Simulation summary

Compound & Symmetry & Case & Theory & D(E) averaged from about 0.2 eV below to about 0.2 eV above E_F [states/eV per atom] \\
\hline
SrHfSb6 & Cm & pressure: 3 GPa & DFT (PBE) & 0.453 \\